formula, space group, method, bulk modulus B0 [GPa], experiment
ReO3-type tungstia, -, PBE, 233, WO3 (P21/c): bulk modulus = 27 GPa
Ag2CuIn, Pmn2_1, PET-OMAD-S (machine-learned potential), 102, -